Computed values

Q: What does PET-OMAD-S (machine-learned potential) give for Al3HgZn2Sc6 (space group #65)?
A: The shear modulus (Hill average) is 39.65 GPa, the Young's modulus (Hill average) is 101.2 GPa, the highest zone-centre vibration of the computed cell is 301.5 cm⁻¹, the energy of mixing from Sc2ZnAl and Sc2HgAl in the P4/mmm structure is 5.139 meV/atom, the Poisson's ratio (Hill average) is 0.277 and the longitudinal speed of sound in a polycrystal is 5.077 km/s.

Q: What does PET-OMAD-S (machine-learned potential) give for NiSc (space group #166)?
A: The shear modulus (Hill average) is 46.70 GPa, the Young's modulus (Hill average) is 122.8 GPa, the elastic constant C11 is 160.4 GPa, the elastic constant C12 is 85.93 GPa, the elastic constant C44 is 54.33 GPa and the Poisson's ratio (Hill average) is 0.315.